Computed values

crystal	symmetry	case	functional	result
TiNiSnS₃	No. 11	-	r2SCAN+rVV10	mean layer spacing 6.668 Å
Ni₂PTe₂	No. 194	Fe at the Ni position (Fe(Ni)), 1 in 12	rVV10	electronic density of states near the Fermi level (within about 0.4 eV) 0.657 states/eV per atom